Task: estimate the PBE0-D3(BJ) result for the gas-phase reaction WHCl5 → WCl5 + H.
Answer: W-H internuclear distance to the outgoing ligand in the undissociated reactant 1.655 Å, total Mayer-Wiberg bond order to the leaving ligand 0.76, relaxed bond force constant k_relaxed for the bond that dissociates 264 N/m, QTAIM charge of the leaving ligand in the reactant -0.15 e and bond snapping energy (electronic, unrelaxed fragments) 220 kJ mol⁻¹